PBEsol predicts that pseudomorphic Re/TaC(100) with a clean substrate surface (remark: the same calculation in r2SCAN+rVV10 missed its lab check on wetting) has an energy per atom to add monolayer 1 from the unstrained bulk metal (negative if it wets) of 1.90 eV, an energy per atom to add monolayer 2 from the unstrained bulk metal of -0.51 eV, an energy per atom to add monolayer 3 from the unstrained bulk metal of 0.41 eV, a change in surface energy from the first monolayer, against the bulk metal of 3.08 J/m² and a binding energy per atom of the first monolayer against free atoms (positive if bound) of 6.88 eV.

rev-vdW-DF2 predicts that an ordered monolayer of the thiol C11H22S (R-SH → RS* + H*, R = undec-10-enyl, H* on a surface anion) on bare Cu2O(111) (4.84 molecules per nm², 3 per cell) (remark: not checked against measurements; a non-stoichiometric surface may be more stable; the molecules pull a cation off the surface, and may etch it) has a reaction energy per molecule (from the uncoated surface and the gas, negative if favourable) of -2.42 eV and a reaction energy per area (from the uncoated surface and the gas, negative if favourable) of -11.7 eV/nm².

r2SCAN+rVV10//rev-vdW-DF2 gives the Sc(CH3C(CH2)CH3)Cl2 adsorbate on the (Al,Sc)-terminated Al3Sc(111) slab (remark: the same calculation in rev-vdW-DF2 missed its lab check) a formation energy (against Sc(s), CH4(g), HCl(g) and H2(g)) of -2.63 eV.

r2SCAN+rVV10 predicts that one N2 molecule on free-standing graphene with a divacancy whose 4 rim atoms are replaced by O (physisorbed) has a N-N bond length in the molecule of 1.099 Å, a largest displacement of an atom of the sheet of 0.03 Å and a net spin moment of 0.00 μB.

PBEsol ΔSCF on r2SCAN+rVV10 geometries gives an O atom (in C6H14O3V; bonded to C and V; one of 2 alike) of the adsorbed product of the step O-H* + VO(OiPr)3 → O-VO(OiPr)2* + iPrOH on α-cristobalite SiO2(101) surface with 4.9 single silanol groups per nm² (surface coverage 0.61 nm⁻²) (remark: not checked against measurements; the product may have lower forms) a core-level O 1s binding-energy shift (relative to O bonded to C and V in gaseous VO(OiPr)3) of 0.52 eV.

rev-vdW-DF2 gives SiHCH2CHCH2* decomposition to CH2CHCH2* + SiH* on an Ni-terminated δ-Ni2Si(100) slab with axes labelled so that b < a < c (remark: not checked against measurements) a reaction energy (each species adsorbed separately) of 0.06 eV.

rev-vdW-DF2 predicts that dissociation of adsorbed cyclo[CH(O)CHCHCHCH] into cyclo[CCHCH(O)CHCH]* and H* on Ru(10-11) has a C-H distance in the transition state (breaking bond) of 1.63 Å, a magnitude of the transition state's imaginary frequency (rigid slab) of 857 cm-1, a net Bader charge on the adsorbate in the transition state of -1.00 e and a zero-point correction to the forward barrier of -0.18 eV.

DD-RSH-CAM predicts that Bi_In in zinc-blende indium(III) phosphide has a zero phonon line (hole capture at charge 0) of 0.87 eV, a relaxation energy (hole capture at charge 0) of 0.19 eV, a mean phonon energy (hole capture at charge 0) of 27 meV, a lower bound on the Huang Rhys factor (hole capture at charge 0) of 7.0, a classical barrier to nonradiative capture (hole capture at charge 0) of 0.62 eV and an emission peak if radiative (hole capture at charge 0) of 0.68 eV.

RPBE predicts that P substituting for Cu at the metastable form of the Σ5 (310)[001] symmetric tilt grain boundary in θ-CuAl2 (one solute atom per 0.91 nm²) (remark: not checked against measurements) has a Rice-Wang change in the work of separation per solute atom (negative if embrittling) (solute left where the cleavage finds it) of -0.40 eV.

PBEsol ΔSCF on r2SCAN+rVV10 geometries predicts that a Zn atom (bonded to 2 C, and to 3 Mo of the surface) of intact adsorbed ZnEt2 on Mo(110)-(2×1) with 0.5 ML of O in threefold hollow sites (surface coverage 0.89 nm⁻²) (remark: its lab check passed, but had no case like this; its calibration, in a metal, may not carry over; at best metastable, as a reacted form is lower) has a core-level Zn 2p3/2 binding energy (from the Fermi level, calibrated to one measured line) of 1021.22 eV.

LAK on r2SCAN geometries predicts that an In atom (bonded to 5 O; 3.36 Å from the defect) at interstitial H (charge -1; as a hydroxyl; nearest metals Zn at 2.6 Å, In at 2.7 Å, In at 2.7 Å, Zn at 2.9 Å and In at 2.9 Å) in amorphous In-Ga-Zn oxide (In:Ga:Zn = 2:1:2) (remark: such values missed their lab check, which had only other elements; a learned potential made the glass; it may ionize in a larger cell; metals trap two of the electrons, and in HSE06 such forms are almost never as stable as charge +1) has a quadrupole coupling C_Q of ¹¹⁵In of 322 MHz.

ωB97M(2)//PBE0-D3(BJ) gives the gas-phase reaction SiMe3(NHEt) → SiHMe3 + HN=CHMe (remark: not checked against measurements) a reaction enthalpy at 298 K of 144.4 kJ/mol.